* ScAl2C2 (P-3m1), spin-orbit: if heavy: r2SCAN logarithmic moment ω_log of the Eliashberg spectral function at the r2SCAN level, after any spin-orbit correction 32.0 meV, clean-limit λL (r2SCAN, SOC-corrected where applicable) 48 nm, coherence length ξ of the defect-free superconductor from r2SCAN, with any correction for spin-orbit interaction 2089 nm, λ⟨ω²⟩ (r2SCAN, with any SOC correction) 622 meV²
* Nb4C2NCl2 (P-3m1, trigonal), spin-orbit: if heavy: r2SCAN logarithmic moment ω_log of the Eliashberg spectral function at the r2SCAN level, after any spin-orbit correction 20.5 meV, clean-limit λL (r2SCAN, SOC-corrected where applicable) 80 nm, coherence length ξ of the defect-free superconductor from r2SCAN, with any correction for spin-orbit interaction 15 nm, r2SCAN pairing gap variation over the Fermi surface, with spin-orbit correction if any 52 %, λ⟨ω²⟩ (r2SCAN, with any SOC correction) 933 meV²
* Sc3SeS2 (P-3m1, trigonal), spin-orbit: if heavy: r2SCAN logarithmic moment ω_log of the Eliashberg spectral function at the r2SCAN level, after any spin-orbit correction 15.3 meV, defect-free London length λL 54 nm, coherence length ξ of the defect-free superconductor from r2SCAN, with any correction for spin-orbit interaction 59 nm, r2SCAN pairing gap variation over the Fermi surface, with spin-orbit correction if any 49 %, λ⟨ω²⟩ (r2SCAN, with any SOC correction) 279 meV²
* ScV2MoC3H (R3m, rhombohedral), spin-orbit: if heavy: r2SCAN logarithmic moment ω_log of the Eliashberg spectral function at the r2SCAN level, after any spin-orbit correction 37.3 meV, clean-limit λL (r2SCAN, SOC-corrected where applicable) 100 nm, coherence length ξ of the defect-free superconductor from r2SCAN, with any correction for spin-orbit interaction 9 nm, r2SCAN pairing gap variation over the Fermi surface, with spin-orbit correction if any 52 %, λ⟨ω²⟩ (r2SCAN, with any SOC correction) 2441 meV²
* SrCa3ZnSi7 (P-6m2, hexagonal), spin-orbit: if heavy: r2SCAN logarithmic moment ω_log of the Eliashberg spectral function at the r2SCAN level, after any spin-orbit correction 11.5 meV, clean-limit λL (r2SCAN, SOC-corrected where applicable) 76 nm, coherence length ξ of the defect-free superconductor from r2SCAN, with any correction for spin-orbit interaction 22 nm, r2SCAN pairing gap variation over the Fermi surface, with spin-orbit correction if any 55 %, λ⟨ω²⟩ (r2SCAN, with any SOC correction) 497 meV²
* RhGe (Pnma, orthorhombic), spin-orbit: if heavy: r2SCAN logarithmic moment ω_log of the Eliashberg spectral function at the r2SCAN level, after any spin-orbit correction 11.1 meV, clean-limit λL (r2SCAN, SOC-corrected where applicable) 60 nm, coherence length ξ of the defect-free superconductor from r2SCAN, with any correction for spin-orbit interaction 190 nm, r2SCAN pairing gap variation over the Fermi surface, with spin-orbit correction if any 69 %, λ⟨ω²⟩ (r2SCAN, with any SOC correction) 150 meV², depairing current density Jd of the defect-free crystal 15 MA/cm²
* LiCu2Si (Fm-3m, cubic), spin-orbit: if heavy: r2SCAN logarithmic moment ω_log of the Eliashberg spectral function at the r2SCAN level, after any spin-orbit correction 19.4 meV, λ⟨ω²⟩ (r2SCAN, with any SOC correction) 194 meV²
* V3Mo3C5 (Cm, monoclinic), spin-orbit: if heavy: r2SCAN logarithmic moment ω_log of the Eliashberg spectral function at the r2SCAN level, after any spin-orbit correction 30.7 meV, clean-limit λL (r2SCAN, SOC-corrected where applicable) 77 nm, coherence length ξ of the defect-free superconductor from r2SCAN, with any correction for spin-orbit interaction 122 nm, r2SCAN pairing gap variation over the Fermi surface, with spin-orbit correction if any 50 %, λ⟨ω²⟩ (r2SCAN, with any SOC correction) 890 meV²
* orthorhombic PdSi, spin-orbit: if heavy: r2SCAN logarithmic moment ω_log of the Eliashberg spectral function at the r2SCAN level, after any spin-orbit correction 16.9 meV, clean-limit λL (r2SCAN, SOC-corrected where applicable) 42 nm, coherence length ξ of the defect-free superconductor from r2SCAN, with any correction for spin-orbit interaction 6072 nm, λ⟨ω²⟩ (r2SCAN, with any SOC correction) 178 meV²
* ordered ScSe0.75S0.25 (Cmmm, orthorhombic), spin-orbit: if heavy: r2SCAN logarithmic moment ω_log of the Eliashberg spectral function at the r2SCAN level, after any spin-orbit correction 16.0 meV, clean-limit λL (r2SCAN, SOC-corrected where applicable) 69 nm, coherence length ξ of the defect-free superconductor from r2SCAN, with any correction for spin-orbit interaction 247 nm, r2SCAN pairing gap variation over the Fermi surface, with spin-orbit correction if any 75 %, λ⟨ω²⟩ (r2SCAN, with any SOC correction) 190 meV²
* Ti5O9 (C2/m, monoclinic), spin-orbit: if heavy: r2SCAN logarithmic moment ω_log of the Eliashberg spectral function at the r2SCAN level, after any spin-orbit correction 26.8 meV, clean-limit λL (r2SCAN, SOC-corrected where applicable) 96 nm, coherence length ξ of the defect-free superconductor from r2SCAN, with any correction for spin-orbit interaction 67 nm, r2SCAN pairing gap variation over the Fermi surface, with spin-orbit correction if any 93 %, λ⟨ω²⟩ (r2SCAN, with any SOC correction) 797 meV²
* Ti2RuRh (Fm-3m, cubic), spin-orbit: if heavy: r2SCAN logarithmic moment ω_log of the Eliashberg spectral function at the r2SCAN level, after any spin-orbit correction 15.4 meV, clean-limit λL (r2SCAN, SOC-corrected where applicable) 57 nm, coherence length ξ of the defect-free superconductor from r2SCAN, with any correction for spin-orbit interaction 52 nm, r2SCAN pairing gap variation over the Fermi surface, with spin-orbit correction if any 52 %, λ⟨ω²⟩ (r2SCAN, with any SOC correction) 245 meV²
* ZrNb12N (I4/mmm), spin-orbit: if heavy: r2SCAN logarithmic moment ω_log of the Eliashberg spectral function at the r2SCAN level, after any spin-orbit correction 12.8 meV, clean-limit λL (r2SCAN, SOC-corrected where applicable) 50 nm, coherence length ξ of the defect-free superconductor from r2SCAN, with any correction for spin-orbit interaction 18 nm, r2SCAN pairing gap variation over the Fermi surface, with spin-orbit correction if any 33 %, λ⟨ω²⟩ (r2SCAN, with any SOC correction) 360 meV², thermodynamic critical magnetic field at 0 K 268 mT
* Mo2TcC (R-3m, rhombohedral), spin-orbit: if heavy: r2SCAN logarithmic moment ω_log of the Eliashberg spectral function at the r2SCAN level, after any spin-orbit correction 13.7 meV, clean-limit λL (r2SCAN, SOC-corrected where applicable) 54 nm, coherence length ξ of the defect-free superconductor from r2SCAN, with any correction for spin-orbit interaction 15 nm, r2SCAN pairing gap variation over the Fermi surface, with spin-orbit correction if any 28 %, λ⟨ω²⟩ (r2SCAN, with any SOC correction) 571 meV², thermodynamic critical magnetic field at 0 K 294 mT
* Ca3ZnAl2Si3 (P-62m, hexagonal), spin-orbit: if heavy: r2SCAN logarithmic moment ω_log of the Eliashberg spectral function at the r2SCAN level, after any spin-orbit correction 13.1 meV, clean-limit λL (r2SCAN, SOC-corrected where applicable) 70 nm, coherence length ξ of the defect-free superconductor from r2SCAN, with any correction for spin-orbit interaction 438 nm, r2SCAN pairing gap variation over the Fermi surface, with spin-orbit correction if any 55 %, λ⟨ω²⟩ (r2SCAN, with any SOC correction) 182 meV²
* CuBe2 (I4/mmm, tetragonal), spin-orbit: if heavy: r2SCAN logarithmic moment ω_log of the Eliashberg spectral function at the r2SCAN level, after any spin-orbit correction 36.4 meV, λ⟨ω²⟩ (r2SCAN, with any SOC correction) 659 meV²